Task: estimate the transition-state theory on rev-vdW-DF2//r²SCAN+rVV10 result for the reaction Ti(NMe2)4 → C8H23N4Ti* + H* (by C-H scission; Ti(NMe2)4 = tetrakis(dimethylamido)titanium) at a full inhibitor layer of (dimethylamino)trimethylsilane (bound by SiMe3(NMe2) → SiC5H14N* + ½ H2; 1.9 per nm²) on bare Ru(0001) (1.57 nm² cell, gas at 10 Pa) (remark: not checked against measurements; assumes that the H is carried off; the inhibitors move aside, over an unknown barrier; with estimated vibrations).
Answer: log10 of the net rate per site in s⁻¹, ignoring competing reactions (150 °C) -16.2, log10 of the net rate per site in s⁻¹, ignoring competing reactions (250 °C) -14.5 and log10 of the net rate per site in s⁻¹, ignoring competing reactions (350 °C) -13.2

Task: estimate the DFT-HSE06 result for an As substitutional on O in monoclinic hafnia (space group No. 14) (on the O site with 4 Hf neighbours at a mean 2.20 Å, net spin 0 μB at charge +3 and 1 μB at charge +2, in a metastable form at charge +2) (remark: it has rearranged away from the named sites; one charge is never the lowest (negative U); such values missed their lab check).
Answer: relaxation energy (charge +3, from the geometry of charge +2) 1.94 eV, Huang Rhys factor (charge +3, from the geometry of charge +2) 48, effective phonon energy (charge +3, along the +3/+2 configuration coordinate) 37 meV, relaxation energy (charge +2, from the geometry of charge +3) 1.50 eV, Huang Rhys factor (charge +2, from the geometry of charge +3) 53 and effective phonon energy (charge +2, along the +3/+2 configuration coordinate) 24 meV

Task: estimate the harmonic transition-state theory on r²SCAN+rVV10//rev-vdW-DF2 result for the reaction Si2* → 2 Si* on Si-terminated IrSi(011) (axes b < a < c) (remark: the same calculation in rev-vdW-DF2 missed its lab check on barriers).
Answer: log10 of the forward rate constant in s⁻¹ (200 °C) 10.0, log10 of the forward rate constant in s⁻¹ (300 °C) 10.5, log10 of the forward rate constant in s⁻¹ (400 °C) 10.8 and log10 of the backward rate constant in s⁻¹ (300 °C, per site at unit coverages) 8.3

Task: estimate the r²SCAN+rVV10//rev-vdW-DF2 result for dissociation of adsorbed CH<sub>2</sub>OH into CHOH* and H* on Si-terminated CoSi<sub>2</sub>(111) (remark: the same calculation in rev-vdW-DF2 missed its lab check).
Answer: activation barrier from the adsorbed reactant 0.33 eV